Calculated properties

HSE06 gives Si on the N site in wurtzite AlN (charge +2, spin 3/2, about C3v symmetry, nucleus: Al with 4 N at 1.85 to 1.94 Å and 1 Al at 2.61 Å, 4.6 Å from the atom with the most spin, mean of 3 alike) a local spin population from Voronoi analysis of 0.009 electrons, a local s-channel spin population (PAW-sphere projection) of 0.001 electrons, a N_p↑ − N_p↓ in the atom's PAW sphere of 0.004 electrons and a N_d↑ − N_d↓ in the atom's PAW sphere of 0.002 electrons. r2SCAN+rVV10//rev-vdW-DF2 predicts that the loss of one H atom from adsorbed CH₃NH₂ to the Ru(0001) surface, leaving CH₂NH₂* and H* (remark: the same calculation in rev-vdW-DF2 missed its lab check) has a barrier height from the adsorbed reactant to the transition state of 0.69 eV and a transition-state level on the energy profile, with the gas-phase reactant as zero of -0.83 eV. r2SCAN on HSE06 geometries predicts that Sb on the N site in α-GaN (charge +1, spin 1/2, about C1 symmetry, nucleus: Ga with 4 N at 1.92 to 1.95 Å, 4.98 Å from the atom with the most spin) (remark: the isotropic part lacks core polarization; in a test radical the isotropic part was over 25% off the all-electron value) has an isotropic hyperfine parameter a(⁶⁹Ga) of 18.3 MHz and a dipolar hyperfine coupling T(⁶⁹Ga) (A∥ = A_iso + 2T) of 3.78 MHz. r2SCAN+rVV10 predicts that one H2O molecule in porous organosilicate glass (SiCOH) with two methyl groups to three Si (modelled as Si27C18O45H54) (at one cell's bottleneck, centred 1.65 Å from the nearest atom of the undisturbed glass, closest contact H to H 2.36 Å) (remark: this method missed its lab check on average over such films; the glass is a bond-switching model; a lower path may be missing) has a permeation energy barrier ΔE_perm (top of the easiest pathway through the glass, with the free gas as zero) of -0.24 eV, an energy barrier for diffusion along the easiest path through the glass (highest point minus lowest-energy site) of 0.20 eV and a ZPVE contribution to the permeation energy barrier of 0.05 eV. ωB97M-V//ωB97X-D3(BJ) gives the gas-phase dissociative electron attachment e⁻ + SiF4(NMe3) → SiF3(NMe3) + F⁻ (remark: not checked against measurements) a thermochemical threshold at 0 K of 3.48 eV. HSE06 + transition-state theory with r2SCAN prefactors gives H at an interstitial site in amorphous In-Ga-Zn oxide (In:Ga:Zn = 4:2:3 at. ratio) (168-atom supercell, sample 2) (remark: a learned potential made the glass; the activation energy is too high, to judge by measurements) an Arrhenius E_a of defect diffusivity D, charge +1, 100–400 °C of 1.50 eV and an Arrhenius pre-exponential of the diffusivity as log10(D_0 in cm²/s), q = +1, T = 100–400 °C of -0.7. harmonic transition-state theory on rev-vdW-DF2 predicts that the reaction Ti(cyclo[CCHCHCHCH])(Cp)* → Ti(Cp)* + cyclo[CCHCHCHCH]* on Si-terminated TiSi(210) (axes b < c < a) (remark: this method missed its lab check on barriers) has a decadic logarithm of the forward rate coefficient in s⁻¹ at 200 °C of 8.2, a decadic logarithm of the forward rate coefficient in s⁻¹ at 300 °C of 9.0, a decadic logarithm of the forward rate coefficient in s⁻¹ at 400 °C of 9.5 and a log10 of the reverse rate constant in s⁻¹ at 300 °C, per site at unit coverages of 10.0. r2SCAN predicts that Σ3 (55-1)/(117)[1-10] asymmetric tilt grain boundary in fcc Rh (remark: not checked against measurements) has an interfacial work of separation of 4.31 J m-2. PBE0-D3(BJ) on r2SCAN+rVV10 geometries gives one N2 molecule in amorphous SiO2 of ordinary density, built by bond switching (at one cell's bottleneck, in a ring of 7 Si and 7 O atoms, centred 2.32 Å from the nearest atom of the undisturbed glass, closest contact N to O 2.53 Å) (remark: the same calculation in r2SCAN+rVV10 missed its lab check on average over such films; the glass is a bond-switching model) a permeation energy barrier ΔE_perm (top of the easiest pathway through the glass, with the free gas as zero) of 1.10 eV and an energy barrier for diffusion along the easiest path through the glass (highest point minus lowest-energy site) of 1.40 eV. scalar-relativistic ωB97M-V predicts that an isolated pair of neutral Se and Bi atoms (lowest electronic state found, head-on collision, by centre-of-mass energy) (remark: not checked against measurements) has a distance of closest approach r_0 at E = 300 eV of 0.960 Å, a distance of closest approach r_0 at E = 1000 eV of 0.712 Å and a distance of closest approach r_0 at E = 3000 eV of 0.518 Å. HSE06 on r2SCAN+rVV10 geometries gives zincblende AlN with 45.8% Sc cation substitution (fully relaxed Al₂₆Sc₂₂N₄₈ supercell, one special quasi-random structure) (remark: not checked against measurements) an energy above the wurtzite phase of 130.9 meV per formula unit. rev-vdW-DF2 gives a single MoS₂ sheet placed on a single polar sheet of CuGaP₂Se₆ (cells: 2×2 on 1×1, polar layer: strained to match, dipole toward MoS₂, Cu side at the interface) (remark: not checked against measurements) a computed E_gap of 0.96 eV. a collision-limit estimate on CCSD(T)//PBE0-D3(BJ) predicts that the gas-phase reaction IrCp(CO)(SMe2) → IrCp(CO) + Me2S (remark: not checked against measurements; a ground state's spin is unsure) has a log10(k∞,max/s⁻¹) at 200 °C of -4.1, a log10(k∞,max/s⁻¹) at 300 °C of 0.0 and a log10(k∞,max/s⁻¹) at 400 °C of 3.0. RPBE//rev-vdW-DF2 predicts that fluorite-type NbH₂ (Fm-3m, No. 225) (remark: not checked against measurements) has an E_f of -0.15 eV/atom. r2SCAN with HSE06 band edges gives Zr on the Mg site in ordered Mg₀.₁₂₅Zn₀.₈₇₅Se (F-43m, No. 216) (ordered alloy) (remark: a further charge may be stable) a highest stable charge q of 2 e and a lower end of the stable charge-state range of 0.00 e. CCSD(T)//ωB97X-D3(BJ) predicts that the gas-phase dissociative ionization e⁻ + dmamp → (CH3)2NCH2C(CH3)2⁺ (rearranged) + O + 2 e⁻ (parent molecule: 1-dimethylamino-2-methyl-2-propoxyl radical) (remark: not checked against measurements) has a thermochemical threshold at 0 K of 9.28 eV. r2SCAN-D4//ωB97X-D3(BJ) gives BHBr⁺ formation from gas-phase BH₂Br (e⁻ + BH₂Br → BHBr⁺ + H + 2e⁻) (remark: not checked against measurements) a thermochemical threshold at 0 K of 11.86 eV. scalar-relativistic CCSD(T) gives a free pair of neutral carbon and iodine atoms (lowest-energy state found, with respect to the isolated atoms) (remark: not checked against measurements) a pair potential V(r) at r = 1.8 Å of -2.242 eV and a pair potential V(r) at r = 2 Å of -2.821 eV. transition-state theory on HSE06-D3(BJ)//r2SCAN+rVV10 gives the reaction O-H* + MoF6 → O-MoF5* + HF at a full inhibitor layer of butylphosphonic acid (bound by BuPO3H2 + OH* → PC4H10O3* + H2O; 5.4 per nm²), less one molecule per cell, on non-crystalline Al₂O₃ with 7.2 surface OH groups per square nanometer (1.11 nm² slab cell, gas phase at 10 Pa) (remark: not checked against measurements; one patch of a glass that a learned potential made; the reference layer relaxed to a lower form; the slab has a lower form; with estimated vibrations) a log10 of the forward rate constant from the adsorbed state (s⁻¹) at 400 °C of 0.6. ωB97M-V/SMD//B3LYP-D4 predicts that the intermediate in the aqueous cleavage of the Si-O bond of Si(OSiH3)F2-OSiH3 (a cluster model of SiO2) by H2O2 (keeping its O-O bond) (3 further explicit waters, etchant at 1 mol/L, associative path; at this point: adduct) has a Wiberg bond order (WBO) of the silicon–oxygen bond to the leaving group of 0.67, a charge of the central Si in Knizia's intrinsic atomic orbital scheme of 1.96 e and a leaving-oxygen IAO charge of -1.01 e. HSE06 gives C on the N site in h-BN (P6₃/mmc, No. 194) (at the measured lattice, charge 0, spin 1/2, about D3h symmetry, nucleus: B with 3 N at 1.44 to 1.45 Å, 3.85 Å from the atom with the most spin, mean of 6 alike) (remark: in a test radical the isotropic part was over 25% off the all-electron value) a principal ¹¹B hyperfine coupling constant of smallest magnitude of -0.73 MHz, an intermediate-magnitude principal value of A(¹¹B) of -1.83 MHz, a largest-magnitude principal value of the ¹¹B hyperfine tensor of -1.94 MHz and a core contribution to A_iso(¹¹B) of 0.13 MHz. PBEsol ΔSCF on r2SCAN+rVV10 geometries gives a surface Hf atom (bonded to 5 O, and to O of the adsorbate; 0.9 Å below the adsorbate-free surface's top heavy atom; one of 2 alike) beside reacted EtOH (split into C2H5O (on Hf) and H (on O)) on pristine (001) facet of m-HfO₂ (adsorbed at an areal density of 0.95/nm²) (remark: its lab check passed, but had no case like this; the surface is metastable, as it has a lower form; its calibration, in a metal, may not carry over; other products may be lower; less sure for a transition metal in a compound) a Hf 4f7/2 core ionization energy (relative to the vacuum level of the surface with no adsorbate, calibrated using one experimental peak) of 21.81 eV. HSE06+rVV10 on r2SCAN+rVV10 geometries gives one Y atom on free-standing monolayer 1T-PtSe2 with one Pt vacancy (where it lands from above, in a periodic sheet of 47 atoms) a highest occupied level relative to vacuum on the atom side of -5.73 eV and an E_LUMO vs. vacuum level on the side with the atom of -4.91 eV. a collision-limit estimate on ωB97M-V//PBE0-D3(BJ) gives the gas-phase reaction Pt(CO)3(PH3) → Pt(CO)2(PH3) + CO (remark: not checked against measurements; at the collision or kT/h limit) a log10(k∞,max/s⁻¹) at 300 °C of 13.1 and a log10(k∞,max/s⁻¹) at 400 °C of 13.1.